Computed values

YPt2O4 (space group I41/a) (partner: sapphire(0001)) was studied in r2SCAN meta-GGA, where its work of adhesion to sapphire(0001) by r2SCAN equals 1.81 J/m² and its wetting ratio with sapphire(0001) by r2SCAN equals 0.51.